DFT results

ordered In₀.₇₅Al₀.₂₅As (P4̄3m), substitutional Nb on the In site (Nb_In), ordered alloy by DD-RSH-CAM -> shortest Nb–As bond length, q = +2 2.48 Å, distance of the Nb atom from the lattice site, charge +2 0.02 Å, shortest Nb–As bond length, q = +1 2.52 Å, distance of the Nb atom from the lattice site, charge +1 0.02 Å